Formula  Case  Functional  Remark  Result
gaseous CH3B(CH3)SiH2CH3  -  ωB97X-D3(BJ)  -  permanent dipole moment 1.14 D
gaseous MoCp(OH)2  name: (cyclopentadienyl)dihydroxomolybdenum  ωB97M-V without VV10//ωB97X-D3(BJ)  a ground state's spin is unsure  total dipole moment 2.69 D
gaseous AlBrI2  -  ωB97X-D3(BJ)  -  permanent dipole moment 0.42 D
gaseous Rh(CO)3  -  PBE0-D3(BJ)  -  permanent dipole moment 0.52 D; HOMO level -6.13 eV; theoretical HOMO-LUMO separation 2.84 eV; ZPE 60.7 kJ/mol; standard entropy S° at 298 K 379 J/(mol K); harmonic wavenumber of the most intense infrared absorption 2106 cm⁻¹
gaseous AlFI2  name: fluorodiiodoaluminium  ωB97M-V without VV10//ωB97X-D3(BJ)  -  total dipole moment 0.98 D
isolated neutral Rb–Pb atom pair  lowest electronic state found, positive when Pb carries the partial positive charge  scalar-relativistic r2SCAN  -  dipole at 0.35 Å internuclear separation -1.96 D; dipole at 0.4 Å internuclear separation -2.75 D; dipole at 0.45 Å internuclear separation -0.46 D; dipole at 0.5 Å internuclear separation -1.01 D; dipole at 0.6 Å internuclear separation -1.37 D; dipole at 0.7 Å internuclear separation -5.40 D
an isolated pair of neutral Ge and In atoms  lowest electronic state found, positive if the In end is positive  scalar-relativistic r2SCAN  -  dipole at 0.3 Å internuclear separation -1.19 D; dipole at 0.35 Å internuclear separation -1.30 D; dipole at 0.4 Å internuclear separation -2.05 D; dipole at 0.5 Å internuclear separation -2.09 D; dipole at 0.6 Å internuclear separation -2.92 D; dipole at 0.7 Å internuclear separation -4.69 D
gaseous TiCl(OMe)2  name: chlorodimethoxotitanium  ωB97M-V without VV10//ωB97X-D3(BJ)  -  total dipole moment 3.74 D
gaseous RuH(OSi(CH3)(OSiH3)2)(chd)(CO)2  chd: 1,3-cyclohexadiene  ωB97X-D3(BJ)  -  permanent dipole moment 4.68 D
gaseous C2F5Cl  name: chloropentafluoroethane  ωB97M-V without VV10//ωB97X-D3(BJ)  -  total dipole moment 0.59 D; static isotropic electronic polarizability α_iso 6.70 Å^3
gaseous WCl5(OEt)  -  PBE0-D3(BJ)  -  permanent dipole moment 4.35 D; HOMO level -8.68 eV; theoretical HOMO-LUMO separation 3.97 eV; ZPE 203.4 kJ/mol; standard entropy S° at 298 K 493 J/(mol K); harmonic wavenumber of the most intense infrared absorption 368 cm⁻¹
an isolated pair of neutral F and Se atoms  lowest electronic state found, positive if the Se end is positive  scalar-relativistic r2SCAN  -  dipole at 0.45 Å internuclear separation -1.24 D; dipole at 0.5 Å internuclear separation -0.58 D; dipole at 0.6 Å internuclear separation -4.03 D; dipole at 0.7 Å internuclear separation -3.88 D; dipole at 0.8 Å internuclear separation -3.65 D; dipole at 0.9 Å internuclear separation -3.35 D